Computed values

According to ωB97M-V//ωB97X-D3(BJ), gaseous Cr(CO)4(NMe3) (name: tetracarbonyl(trimethylamine)chromium) has a proportion of Cr 3d character in the extra electron's orbital in the optimised anion structure of 40 %, a proportion of C 2p character in the extra electron's orbital in the optimised anion structure of 33 %, a proportion of O 2p character in the extra electron's orbital in the optimised anion structure of 14 %, a proportion of C 2s character in the extra electron's orbital in the optimised anion structure of 4 %, an excess-electron orbital weight outside the occupied free-atom shells (relaxed anion) of 6 % and a r$_{rms}$ (added-electron orbital, anion at its optimized geometry) of 1.9 Å.